{"compound": "gamma-InSe", "space_group": "R3m", "method": "PBE+D3", "remark": "doubtful: it includes the strain energy of another functional's geometry", "formation energy per atom [eV/atom]": -0.53, "experiment": "formation enthalpy = -118 kJ/mol, or -0.6115 eV/atom (rhombohedral, 298 K)"}